r²SCAN predicts that trigonal CsRb2TlV2O6F2 (space group P-3m1) has an average volume per atom of 20.4 Å³ per atom. HSE06 predicts that orthorhombic CsBaI3 (space group Cmcm) has a calculated band-gap energy of 4.59 eV. r²SCAN predicts that tetragonal KPdGe (space group P4/nmm) has an average volume per atom of 25.4 Å³ per atom. Our DFT code (PBEsol) gives SiC: 4H-SiC with 3 H added and 1 Si removed, in charge state +1, structure 57dfe8 an E_rel (start = 0) of -2.36 eV. PBE gives CrB-type ThRu a density of 12.28 g/cm^3, an atomisation energy per atom of 7.03 eV per atom and a density of states at the Fermi level of 0.63 per eV per atom. r²SCAN+rVV10, against HSE06's band edges predicts that hydrogen at an interstitial site in orthorhombic KLuSnO4 (space group Pnma) has a ΔE_form(H_i, q = +1, EF = E_VBM) for a H2 gas reservoir of -1.76 eV. r²SCAN gives orthorhombic CaAgSi (space group Pnma) a magnetic moment per atom of 0.00 μB per atom. the study of a defect (r²SCAN+rVV10, against HSE06's band edges) gives interstitial H in KBeSb (space group P63/mmc) a defect formation energy for a midgap Fermi level, minimized over the allowed atomic chemical potentials of 0.88 eV. r²SCAN+rVV10 predicts that the (103) surface plane of tetragonal CsZn2As2 (space group I4/mmm) has a work function of 4.20 eV. GW (G0W0 from r²SCAN) predicts that orthorhombic LiScSiO4 (space group Pnma) has a calculated band-gap energy of 8.12 eV. HSE06 gives tetragonal Rb2CdF4 (space group I4/mmm) a calculated band-gap energy of 5.89 eV. learned potential, on a structure that it relaxed and DFT didn't predicts that the (0001) surface plane of trigonal TiNi2P2 (space group P-3m1) has a hydrogen adatom adsorption energy Ead predicted by an ML potential on its own relaxed structure of -0.06 eV, an adsorption energy E_ads of OH (structure optimized and energy computed with a machine-learning interatomic potential) of 0.32 eV and a ΔE_H* − ΔE_OH* (ML potential, structure optimized with the same potential) of -0.37 eV. VASP (PBEsol, Makov-Payne) gives threefold-coordinated F next to Y in 2 nm HfO2 on 1.4 nm SiO2 with a +0.2 V dipole a binding energy E_bind of 0.518 eV, a log10 of the threshold voltage shift in mV of -0.711, a log₁₀ of the leakage current density through the gate stack in A/cm² of -3.63 and a log10 of the random telegraph noise in µV of 1.88. HSE (33% exact exchange) with PBEsol spin-orbit shift gives CuI, doped with 10^15 cm⁻³ Zn, grown at 350 °C with anion share 0.8 an acceptor level above the valence band maximum of 0.150 eV. r²SCAN+rVV10 gives NaGeSbTe3 (space group P3m1) a magnetic moment per atom of 0.00 μB per atom. HSE06 gives wurtzite ZnO a formation enthalpy of -1.54 eV per atom. Measurements on it find a formation enthalpy of -83.17 kcal/mol (powder, 298 K, inactive, BET 0.5 m2/g). PBEsol gives Si-face 3C-SiC(111) terminated with 2/3 ML CN and 1/3 ML As (remark: counted from the hydrogen-terminated face) a Δ(surface stress) of -1.53 N/m. PBE gives orthorhombic CsSrGe2 (space group Pmmn) an average volume per atom of 35.4 Å³ per atom. PBE gives the (10-10) surface plane of hexagonal LiC2 (space group P6/mmm) a surface energy per unit area of 0.06 J/m2. r²SCAN+rVV10 gives the (213) surface plane of tetragonal Cs2YbI2Br2 (space group I4/mmm) (remark: perhaps lowered by a distortion) a surface energy per unit area of 0.28 J/m2. r²SCAN predicts that C15b NdMgNi4 has an average volume per atom of 14.4 Å³ per atom. r²SCAN gives ThSe (space group Pm-3m) a density of 10.50 g/cm^3, an energy above the convex hull of competing phases of 165 meV/atom, an atomisation energy per atom of 5.79 eV per atom and a density of states at the Fermi level of 0.41 per eV per atom. In the lab, ThSe (NaCl type, Fm-3m) shows a density of 10.2 g/cm³ (X-ray density, X-ray diffraction). r²SCAN+rVV10 gives Sr5Br8Cl2 (space group P4/n) a magnetic moment per atom of 0.00 μB per atom. DD-RSH-CAM with spin-orbit coupling gives tetragonal ordered NaI0.2Cl0.8 (space group I4/m) a calculated band-gap energy of 7.42 eV.